Computed values

crystal	case	method	remark	result
zinc-blende Si₀.₅Ge₀.₅	W substitutional on Si (W_Si), an ordered alloy, charge 0, spin 1, about Td symmetry, nucleus: Ge with 3 Si at 2.40 Å and 1 W at 2.49 Å, 2.49 Å from the atom with the most spin, mean of 4 alike	hybrid DFT (HSE06)	the isotropic part lacks core polarization	smallest-magnitude principal value of the ⁷³Ge hyperfine tensor 15.1 MHz; intermediate-magnitude principal value of the ⁷³Ge hyperfine tensor 15.1 MHz; ⁷³Ge A-tensor eigenvalue of largest magnitude 17.7 MHz
bilayer of α-In2Se3-type In2Te3 (fourfold side up) on α-In2Se3-type In2Te3 (fourfold side down) in AbBcA CaBbC stacking	stacking written from the bottom layer up, anion sites capitalized	r²SCAN+rVV10	not checked against measurements; a layer's own planes slip at some shifts, so it may keep its form only by symmetry	E_v relative to the top-surface vacuum level (maximum at k = 0.33 × ΓM from Γ) -4.743 eV; fraction of the VBM state localized on layer 1 from the bottom 50 %; fraction of the VBM state localized on layer 2 from the bottom 50 %; conduction band minimum at M relative to the top vacuum level -3.995 eV; layer 1 contribution to the CBM (layers counted from the bottom) 50 %; layer 2 contribution to the CBM (layers counted from the bottom) 50 %
wet chemical oxidation of the Al-P bond in AlP (cluster model AlCl₂(H₂O)-PH₂) by aqueous Br₂	1 M etchant, +3 explicit H2O, multi-step oxidation	r²SCAN-D4/SMD//B3LYP-D4	this method missed its lab check; the change with temperature is unreliable; rough, as its top isn't a saddle; the metal has fewer neighbors than in many solids, so may react far more easily than its film; the metal may hold too few waters; ωB97M-V's barriers on metals are below measured ones	log10 of the per-bond transition state theory rate in s⁻¹ at 80 °C in 1 M etchant 11.5
wurtzite GaN with Dy on 4.17% of the cation sites	stress-free, one quasi-random Ga46Dy2N48 cell	HSE06 on r²SCAN+rVV10 geometries	this method missed its lab check; 4f levels left out	theoretical E_gap (counting any defect levels) 3.26 eV
unmodified copper (100)	ordered monolayer of the thiol C6HF5S (R-SH → RS* + ½ H2, R = pentafluorophenyl), molecules packed at 3.94 per nm², 2 to a cell	BEEF-vdW on rev-vdW-DF2 geometries	this kind of calculation missed its lab check; without the metal adatoms that real thiolates bind; such changes were mostly too negative	overlayer-induced change in work function ΔW 0.60 eV
extra O atom at an interstitial site near the amorphous HfO₂/amorphous In₃GaZn₂O₈ interface	in amorphous HfO₂, 5.1 Å away from interface 1, relaxed coordination 3 × Hf + 1 × O in charge state +2 and 3 × Hf in charge state -2	TASK	one site in one model; the defect moves or rebonds away from this site; a charge may be bound only by the small cell; the same calculation in HSE06 missed its lab check	effective electron correlation energy, U_eff, of the defect in charge state +1 0.16 eV; effective electron correlation energy, U_eff, of the defect in charge state 0 1.67 eV
Ag atom dissolved interstitially in amorphous TiO₂	for q = +2, averaged over cells with only the lowest-energy site of each counted	DFT (r2SCAN)	a learned potential made the glass; charge or spin leaves the guest in some cells	q_Bader(Ag) 0.98 e; net spin moment 1 μ_B
polar orthorhombic (Pca21) HfO₂ with Y on 3.12% of the cation sites and H on 1.56% of the anion sites	stress-free boundary conditions, one quasirandom Hf₃₁YO₆₃H simulation cell, whole-cell polarization switching that swaps polar and spacer layers	r²SCAN+rVV10	another path to the same state is lower	average volume per cation in the transition-state structure 35.32 Å³; theoretical E_gap (at the transition state) 5.26 eV
Si(110) surface with all other sites capped by H	band of the bend of SiH bonded to three Si (4 modes per cell) beside the reacting site before the step SiH2Cl2(g) → SiHCl2* + H* (at two bonded surface atoms (bare Si and bare Si)), 1.3 nm² supercell	DFT (PBEsol)	not checked against measurements; rough, from few k-points	sum of the two in-plane components of the infrared intensity per cell 1100 km/mol
a-In-Ga-O (cation ratio In:Ga = 2:1)	O atom (bonded to 1 In and 2 Ga; 2.70 Å from the defect) at interstitial H (charge -1; as H on metal; nearest metals Ga at 1.5 Å, In at 2.5 Å, Ga at 2.6 Å, Ga at 3.1 Å and In at 3.4 Å)	HSE06 on r²SCAN geometries	such values missed their lab check; a learned potential made the glass; usually not the lowest form at this charge; includes a lasting rearrangement of the glass	C_Q(¹⁷O) 6.37 MHz
Sn-substituted perovskite BaZrO₃ (2 Sn on Zr sites per 8 formula units)	one quasirandom arrangement, vanishing stress tensor, sp. gr. P4/mmm	r²SCAN+rVV10	not checked against measurements; its symmetry isn't settled	VBM O fraction 0.99; relative contribution of Zr orbitals to the CB edge 0.90; relative contribution of Ba orbitals to the CB edge 0.05
(0001) surface of β-Si₃N₄ with NH₂ and NH coverages of 6.0 and 6.0 nm⁻²	N atom (in BClH3N2; bonded to 2 H and N; donating an H bond to N) of the adsorbed product of the step N-BCl2* + N2H4 → N-BCl(NHNH2)* + HCl (earlier: BCl3 binds at N-H and loses Cl as HCl), surface coverage 0.67 nm⁻²	PBEsol ΔSCF on r²SCAN+rVV10 geometries	its lab check passed, but had no case like this; the product may have lower forms	N 1s core-level binding energy (CLBE, from the surface's pre-adsorption vacuum level, aligned to one measured peak) 403.47 eV; nitrogen 1s core-electron binding energy shift (ΔCEBE) from the same level in the substrate 2.92 eV